Simulation summary

According to HSE06 hybrid DFT, Pb5Bi2Te8 in P-3m1 has a ΔH_f of -0.39 eV/atom.
According to r2SCAN meta-GGA, Sc3P2S in Immm has a ΔH_f of -1.90 eV/atom.